First-principles data

Compound  Space group  System  Theory  Remark  Result
an adatom of I on free-standing monolayer h-BN  -  -  dielectric-dependent range-separated hybrid r2SCAN  such values missed their lab check  transition level ε(+/0) measured from the VBM 0.75 eV; defect level ε(+1/0) with respect to the vacuum level -7.10 eV; transition level ε(0/-) measured from the VBM 4.00 eV; defect level ε(0/-1) with respect to the vacuum level -3.85 eV
Al_i in a-SiBCN:H (8% H)  -  lowest-energy site per supercell, averaged over supercells  r²SCAN  not checked against measurements; the glass is a bond-switching model; the guest binds to a flaw of the glass in some cells; a charge between them is left out, as it didn't stay on the guest; inside a band  transition level ε(3+/+) measured from the VBM -0.04 eV
B-Nb2O5  C2/c  interstitial B  HSE06  a lower state may be missing; the host's gap is unsure; this method missed its lab check  transition level ε(3+/2+) measured from the VBM 3.42 eV; transition level ε(3+/2+) measured down from the CBM 0.75 eV; transition level ε(2+/+) measured from the VBM 3.80 eV; transition level ε(2+/+) measured down from the CBM 0.37 eV
rutile TiO2  -  point defect Br_{O}  DD-RSH-CAM  this method missed its lab check  transition level ε(+/0) measured from the VBM 3.47 eV; transition level ε(+/0) measured down from the CBM 0.61 eV